First-principles data

r2SCAN run on Al9Pd2Sr3 (space group Immm, orthorhombic) finished: cell parameter a = 4.453 angstrom, cell length b = 10.32 angstrom, lattice parameter c = 12.85 angstrom